{"compound": "KGdPdO3(100) slab", "space_group": "C2/m, monoclinic", "system": "18.8 Å thick film", "method": "DFT (PBEsol)", "max. atomic spin moment ms [μ_B]": 6.840}
{"compound": "HfCo6Zn5", "system": "(010) film, about 12 Å thick ({110} on the underlying cubic axes), with In for the outermost Zn", "method": "N12", "remark": "doubtful", "max. atomic spin moment ms [μ_B]": 0.002}
{"compound": "Cs2MnBr6", "space_group": "Fm-3m, cubic", "method": "BLYP", "max. atomic spin moment ms [μ_B]": 3.060}
{"compound": "Cs4Cl3Br", "space_group": "Pm-3m", "system": "S substituting for Br, 1 in 4", "method": "r2SCAN meta-GGA", "remark": "doubtful", "max. atomic spin moment ms [μ_B]": 0.877}
{"compound": "KAcCl4", "space_group": "P4/mmm, tetragonal", "system": "neutral interstitial hydrogen, 24-atom host supercell", "method": "HSE06 hybrid DFT", "remark": "doubtful: differences from other cells or methods may come from unequal k-meshes, smearings or other settings", "max. atomic spin moment ms [μ_B]": 0.376}
{"compound": "Mg3VO4", "space_group": "Cmmm, orthorhombic", "method": "PBEsol+SOC", "max. atomic spin moment ms [μ_B]": 2.369, "largest single-atom μ_orb (magnitude) [μ_B]": 0.027}
{"compound": "VNbO4(001) slab", "space_group": "I41/a, tetragonal", "system": "12.6 Å thick film", "method": "HSE06 hybrid DFT", "max. atomic spin moment ms [μ_B]": 1.655}
{"compound": "In15Ga9Te12AsSe11", "space_group": "P31m, trigonal", "method": "DFT-LDA", "remark": "doubtful", "max. atomic spin moment ms [μ_B]": 0.070}
{"compound": "BaOsF6(11-20) slab", "space_group": "R-3m, rhombohedral", "system": "7.5 Å thick film", "method": "HISS", "max. atomic spin moment ms [μ_B]": 1.252}
{"compound": "VAlO3(100) slab", "space_group": "P21/m, monoclinic", "system": "4.9 Å thick film", "method": "PBEsol+U", "remark": "not the ground state", "max. atomic spin moment ms [μ_B]": 1.971}
{"compound": "Rb4K2Fe2O5", "space_group": "Cm, monoclinic", "system": "neutral oxygen vacancy defect (site 2 of 3), 26-atom host supercell", "method": "r2SCAN meta-GGA", "max. atomic spin moment ms [μ_B]": 3.248}
{"compound": "Cs4RuO4", "space_group": "I4/m, tetragonal", "method": "HSE06 hybrid DFT", "remark": "not the ground state", "max. atomic spin moment ms [μ_B]": 1.176}
{"compound": "Rb3FeO3", "space_group": "C2/m, monoclinic", "method": "r2SCAN+rVV10", "max. atomic spin moment ms [μ_B]": 3.660}
{"compound": "CaV2O5", "space_group": "Pmmn, orthorhombic", "method": "r2SCAN+D3(BJ)", "remark": "not the ground state", "max. atomic spin moment ms [μ_B]": 0.778}
{"compound": "BaMo2F8", "space_group": "Immm", "method": "r2SCAN meta-GGA", "remark": "not the ground state", "max. atomic spin moment ms [μ_B]": 1.925}
{"compound": "TiClI2", "space_group": "Cmcm, orthorhombic", "method": "r2SCAN+D3(BJ)", "max. atomic spin moment ms [μ_B]": 0.872}